Calculated properties

Compound; Space group; Method; Remark; Highest-frequency Γ mode without LO–TO splitting [cm-1]
TiAuNiGa; F4̄3m; vdW-DF3-opt1; without LO-TO splitting; 205